Computed values

DFT-PBEsol predicts that rock-salt MnS (space group Fm-3m) (on the lattice of CdS) has a mean distance to the nearest neighbour of 2.704 Å and a mean distance from the Mn site to its 6 nearest neighbours of 2.704 Å.